Compound & Case & Theory & Remark & Result \\
\hline
hydroxylated α-Al2O3(0001), with 15.3 bridging OH per nm² & reaction O-SiMe3* + ZnEt2 → O-ZnEt* + SiMe3Et (inhibitor's displacement; following O-H* + SiMe3(NMe2) → O-SiMe3* + HNMe2; the grafted Si is bonded to one O of the surface), 1.37 nm² cell & ωB97M-V//r²SCAN+rVV10 & not checked against measurements & E_ads before reaction (negative = bound) -0.86 eV; ΔE_rxn from the separated reactants to the separated products -0.01 eV; energy of reaction from isolated reactants to isolated products, at the best site identified -0.31 eV; energy change from separated reactants to products still adsorbed on the surface -0.61 eV; energy needed to release the adsorbed product into the gas phase 0.60 eV \\
OH-terminated amorphous SiO2 (4.1 OH/nm²) & reaction O-H* + Si(OMe)4 → O-Si(OMe)3* + MeOH (first ligand exchange), 1.45 nm² cell & r²SCAN+rVV10 & not checked against measurements; one patch of a glass that a learned potential made & E_ads before reaction (negative = bound) -1.27 eV; ΔE_rxn from the separated reactants to the separated products -0.54 eV; energy of reaction from isolated reactants to isolated products, at the best site identified -0.91 eV; energy change from separated reactants to products still adsorbed on the surface -0.90 eV; energy needed to release the adsorbed product into the gas phase 0.37 eV \\
β-Si3N4(0001) terminated with 6.0 NH2 and 6.0 NH groups per nm² & reaction N-H* + Ta(NtBu)(NEt2)3 → N-Ta(NtBu)(NEt2)2* + HNEt2 (first ligand exchange), 1.50 nm² cell & HSE06-D3(BJ)//r²SCAN+rVV10 & not checked against measurements & E_ads before reaction (negative = bound) -1.06 eV; ΔE_rxn from the separated reactants to the separated products -0.83 eV; energy of reaction from isolated reactants to isolated products, at the best site identified -0.93 eV; energy change from separated reactants to products still adsorbed on the surface -0.24 eV \\
otherwise H-terminated Ge(001)-(2×1) & reaction Ge2H6(g) → GeH3* + GeH3* (dissociative adsorption; GeH3 goes to the Ge atom and GeH3 to the Si atom) at the two atoms of one dimer (bare Ge and bare Si), 2.56 nm² cell & HSE06-D3(BJ)//r²SCAN+rVV10 & not checked against measurements & E_ads before reaction (negative = bound) -0.79 eV; energy of reaction from isolated reactants to product, at the best site identified -2.56 eV \\